First-principles data

Br₈MnPb₃ (#21); r2SCAN+U+rVV10; site moments (Mn): 4.57 μB
belloite (ClCuHO); r2SCAN+U+rVV10; mean Bader basin volume (Cu): 9.9 Å³; mean Bader basin volume (O): 12.4 Å³; mean Bader basin volume (H): 2.1 Å³; mean Bader basin volume (Cl): 25.8 Å³
Al₄La₅ (#12); DFT-r2SCAN; volume: 28 Å³/atom
TiBr3 (P-1); r2SCAN+U+rVV10; magnetisation: 0.10 T